| Crystal | Symmetry | Case | Method | Remark | Result |
|---|---|---|---|---|---|
| rutile tin dioxide | - | Tc_Sn, ground-state configuration in each charge state | hybrid DFT (HSE06) | the supercell may bias an open shell's anisotropy; not checked against measurements | lowest principal value of the elastic dipole tensor for q = +2, E_F = E_VBM (positive = expansive) -10.8 eV; P_2 (principal elastic dipole components ordered P_1 ≤ P_2 ≤ P_3, positive = expansive), q = +2, E_F = E_VBM -6.0 eV; largest principal value of the elastic dipole tensor in charge state +2 with the Fermi level at the VBM (positive for lattice expansion) -4.0 eV |
| C (carbon) | No. 227 | Fe_C, ground-state configuration in each charge state | hybrid DFT (HSE06) | - | lowest principal value of the elastic dipole tensor for q = +1, E_F = E_VBM (positive = expansive) 22.0 eV; P_2 (principal elastic dipole components ordered P_1 ≤ P_2 ≤ P_3, positive = expansive), q = +1, E_F = E_VBM 22.0 eV; largest principal value of the elastic dipole tensor in charge state +1 with the Fermi level at the VBM (positive for lattice expansion) 26.1 eV |
| monoclinic hafnium oxide | - | (Cu_i + Ba_Hf) complex, ground-state configuration in each charge state | hybrid DFT (HSE06) | the supercell may bias an open shell's anisotropy; not checked against measurements | algebraically smallest eigenvalue of P_ij, the elastic dipole tensor, in the 0 charge state (positive if the crystal expands) 27.2 eV; intermediate principal elastic dipole component, charge 0 (sign convention: positive = expansive) 30.2 eV; elastic dipole tensor, max. principal value (q = 0, > 0 for expansion) 45.5 eV |
| fcc nickel | - | (Vac_Ni + Ge_Ni) complex, at the energy minimum of the migration path | RPBE | this method missed its lab check | lowest eigenvalue of the elastic dipole tensor (positive for lattice expansion) -2.3 eV; intermediate eigenvalue of the elastic dipole tensor (positive for lattice expansion) -1.9 eV; maximum eigenvalue of the elastic dipole tensor P_ij (positive = expansive) -1.7 eV |
| zinc-blende GaAs | F-43m | As on Ga's site next to Cu on Ga's site, in its lowest form at each charge | DD-r²SCAN | - | lowest principal value of the elastic dipole tensor for q = +1, E_F = E_VBM (positive = expansive) -4.6 eV; P_2 (principal elastic dipole components ordered P_1 ≤ P_2 ≤ P_3, positive = expansive), q = +1, E_F = E_VBM 1.3 eV; largest principal value of the elastic dipole tensor in charge state +1 with the Fermi level at the VBM (positive for lattice expansion) 2.0 eV |
| 4H-silicon carbide | - | substitutional vanadium on the Si site adjacent to substitutional B on the C site, ground-state configuration in each charge state | hybrid DFT (HSE06) | the pair may not be bound; not checked against measurements | lowest principal value of the elastic dipole tensor for q = -2, E_F = E_VBM (positive = expansive) 13.8 eV; P_2 (principal elastic dipole components ordered P_1 ≤ P_2 ≤ P_3, positive = expansive), q = -2, E_F = E_VBM 16.9 eV; largest principal value of the elastic dipole tensor in charge state -2 with the Fermi level at the VBM (positive for lattice expansion) 16.9 eV |
| β-gallium oxide | - | (Sn_Ga + Fe_Ga) complex, ground-state configuration in each charge state | hybrid DFT (HSE06) | the supercell may bias an open shell's anisotropy; not checked against measurements | lowest principal value of the elastic dipole tensor for q = +1, E_F = E_VBM (positive = expansive) 7.6 eV; P_2 (principal elastic dipole components ordered P_1 ≤ P_2 ≤ P_3, positive = expansive), q = +1, E_F = E_VBM 9.6 eV; largest principal value of the elastic dipole tensor in charge state +1 with the Fermi level at the VBM (positive for lattice expansion) 10.3 eV |
| HfZrO4 | Pc | Sc on Hf's site next to a vacancy of O, an ordered alloy, in its lowest form at each charge | DD-r²SCAN | not checked against measurements | lowest principal value of the elastic dipole tensor for q = -1, E_F = E_VBM (positive = expansive) -3.8 eV; P_2 (principal elastic dipole components ordered P_1 ≤ P_2 ≤ P_3, positive = expansive), q = -1, E_F = E_VBM -2.9 eV; largest principal value of the elastic dipole tensor in charge state -1 with the Fermi level at the VBM (positive for lattice expansion) 2.4 eV |
| diamond cubic silicon | No. 227 | (Se_Si + Se_Si) complex, ground-state configuration in each charge state | DD-r²SCAN | - | lowest principal value of the elastic dipole tensor for q = +2, E_F = E_VBM (positive = expansive) 1.7 eV; P_2 (principal elastic dipole components ordered P_1 ≤ P_2 ≤ P_3, positive = expansive), q = +2, E_F = E_VBM 1.7 eV; largest principal value of the elastic dipole tensor in charge state +2 with the Fermi level at the VBM (positive for lattice expansion) 18.5 eV |
| cubic Y2O3 | Ia-3 | Ca on Y's site next to F on O's site, in its lowest form at each charge | HSEsol | not checked against measurements | algebraically smallest eigenvalue of P_ij, the elastic dipole tensor, in the 0 charge state (positive if the crystal expands) 1.7 eV; intermediate principal elastic dipole component, charge 0 (sign convention: positive = expansive) 2.4 eV; elastic dipole tensor, max. principal value (q = 0, > 0 for expansion) 2.8 eV |
| θ-TaN | P-6m2 | W on Ta's site next to a vacancy of Ta, in the lowest form on its migration path | RPBE | a rival form or path lies close; not checked against measurements | lowest eigenvalue of the elastic dipole tensor (positive for lattice expansion) -22.2 eV; intermediate eigenvalue of the elastic dipole tensor (positive for lattice expansion) -6.0 eV; maximum eigenvalue of the elastic dipole tensor P_ij (positive = expansive) -5.8 eV |
| corundum (alumina) | - | Ta_i, at the energy minimum of the migration path | DFT (PBEsol) | a rival form or path lies close; the supercell may bias an open shell's anisotropy; not checked against measurements | lowest principal value of the elastic dipole tensor for q = +2, E_F = E_VBM (positive = expansive) 27.8 eV; P_2 (principal elastic dipole components ordered P_1 ≤ P_2 ≤ P_3, positive = expansive), q = +2, E_F = E_VBM 31.0 eV; largest principal value of the elastic dipole tensor in charge state +2 with the Fermi level at the VBM (positive for lattice expansion) 46.2 eV |
| ZrSiO4 (zirconium silicate) | No. 141 | (F_O + Al_Si) complex, ground-state configuration in each charge state | DD-r²SCAN | the supercell may bias an open shell's anisotropy; not checked against measurements | lowest principal value of the elastic dipole tensor for q = -1, E_F = E_VBM (positive = expansive) 10.8 eV; P_2 (principal elastic dipole components ordered P_1 ≤ P_2 ≤ P_3, positive = expansive), q = -1, E_F = E_VBM 12.8 eV; largest principal value of the elastic dipole tensor in charge state -1 with the Fermi level at the VBM (positive for lattice expansion) 19.9 eV |
| wurtzite ZnO | P63mc | Ag on Zn's site next to a vacancy of O, in its lowest form at each charge | DFT (r2SCAN) | not checked against measurements | lowest principal value of the elastic dipole tensor for q = -1, E_F = E_VBM (positive = expansive) -4.9 eV; P_2 (principal elastic dipole components ordered P_1 ≤ P_2 ≤ P_3, positive = expansive), q = -1, E_F = E_VBM -4.8 eV; largest principal value of the elastic dipole tensor in charge state -1 with the Fermi level at the VBM (positive for lattice expansion) -2.9 eV |
| α-gallium nitride | - | (S_N + Cd_Ga) complex, ground-state configuration in each charge state | hybrid DFT (HSE06) | not checked against measurements | lowest principal value of the elastic dipole tensor for q = +1, E_F = E_VBM (positive = expansive) 22.6 eV; P_2 (principal elastic dipole components ordered P_1 ≤ P_2 ≤ P_3, positive = expansive), q = +1, E_F = E_VBM 25.3 eV; largest principal value of the elastic dipole tensor in charge state +1 with the Fermi level at the VBM (positive for lattice expansion) 28.1 eV |
| diamond-cubic germanium | - | (In_Ge + As_Ge) complex, ground-state configuration in each charge state | DD-r²SCAN | - | algebraically smallest eigenvalue of P_ij, the elastic dipole tensor, in the 0 charge state (positive if the crystal expands) 5.1 eV; intermediate principal elastic dipole component, charge 0 (sign convention: positive = expansive) 5.7 eV; elastic dipole tensor, max. principal value (q = 0, > 0 for expansion) 5.7 eV |
| HfSiO4 (hafnium silicate) | No. 141 | (Si_Hf + La_Hf) complex, ground-state configuration in each charge state | DFT (r2SCAN) | not checked against measurements | lowest principal value of the elastic dipole tensor for q = -1, E_F = E_VBM (positive = expansive) 0.4 eV; P_2 (principal elastic dipole components ordered P_1 ≤ P_2 ≤ P_3, positive = expansive), q = -1, E_F = E_VBM 14.0 eV; largest principal value of the elastic dipole tensor in charge state -1 with the Fermi level at the VBM (positive for lattice expansion) 24.5 eV |
| low quartz (silica) | - | (C_Si + C_O) complex, ground-state configuration in each charge state | DFT (r2SCAN) | not checked against measurements | lowest principal value of the elastic dipole tensor for q = +2, E_F = E_VBM (positive = expansive) -16.7 eV; P_2 (principal elastic dipole components ordered P_1 ≤ P_2 ≤ P_3, positive = expansive), q = +2, E_F = E_VBM -4.9 eV; largest principal value of the elastic dipole tensor in charge state +2 with the Fermi level at the VBM (positive for lattice expansion) 6.8 eV |
| cubic aluminum arsenide | - | (Be_Al + Be_Al) complex, ground-state configuration in each charge state | HSEsol | not checked against measurements | algebraically smallest eigenvalue of P_ij, the elastic dipole tensor, in the 0 charge state (positive if the crystal expands) -14.5 eV; intermediate principal elastic dipole component, charge 0 (sign convention: positive = expansive) -4.7 eV; elastic dipole tensor, max. principal value (q = 0, > 0 for expansion) -0.5 eV |
| monoclinic ZrO2 | P21/c | Ge on Zr's site next to Ta on Zr's site, in its lowest form at each charge | DFT (r2SCAN) | not checked against measurements | lowest principal value of the elastic dipole tensor for q = -1, E_F = E_VBM (positive = expansive) 1.3 eV; P_2 (principal elastic dipole components ordered P_1 ≤ P_2 ≤ P_3, positive = expansive), q = -1, E_F = E_VBM 2.9 eV; largest principal value of the elastic dipole tensor in charge state -1 with the Fermi level at the VBM (positive for lattice expansion) 8.9 eV |
| quartz-type germanium dioxide | - | Zr_i, at the energy minimum of the migration path | hybrid DFT (HSE06) | not checked against measurements | lowest principal value of the elastic dipole tensor for q = +2, E_F = E_VBM (positive = expansive) 1.1 eV; P_2 (principal elastic dipole components ordered P_1 ≤ P_2 ≤ P_3, positive = expansive), q = +2, E_F = E_VBM 4.6 eV; largest principal value of the elastic dipole tensor in charge state +2 with the Fermi level at the VBM (positive for lattice expansion) 9.2 eV |
| c-boron arsenide | - | Ar_i, at the energy minimum of the migration path | DFT (r2SCAN) | not checked against measurements | algebraically smallest eigenvalue of P_ij, the elastic dipole tensor, in the 0 charge state (positive if the crystal expands) 9.5 eV; intermediate principal elastic dipole component, charge 0 (sign convention: positive = expansive) 10.6 eV; elastic dipole tensor, max. principal value (q = 0, > 0 for expansion) 50.2 eV |
| wurtzite beryllium oxide | - | Cu_i, at the energy minimum of the migration path | DFT (PBEsol) | a rival form or path lies close; the supercell may bias an open shell's anisotropy; not checked against measurements | algebraically smallest eigenvalue of P_ij, the elastic dipole tensor, in the 0 charge state (positive if the crystal expands) 19.4 eV; intermediate principal elastic dipole component, charge 0 (sign convention: positive = expansive) 21.7 eV; elastic dipole tensor, max. principal value (q = 0, > 0 for expansion) 33.4 eV |
| wurtzite aluminum nitride | - | (Y_Al + Mg_Al) complex, ground-state configuration in each charge state | DD-r²SCAN | not checked against measurements | lowest principal value of the elastic dipole tensor for q = -1, E_F = E_VBM (positive = expansive) 11.0 eV; P_2 (principal elastic dipole components ordered P_1 ≤ P_2 ≤ P_3, positive = expansive), q = -1, E_F = E_VBM 30.8 eV; largest principal value of the elastic dipole tensor in charge state -1 with the Fermi level at the VBM (positive for lattice expansion) 32.1 eV |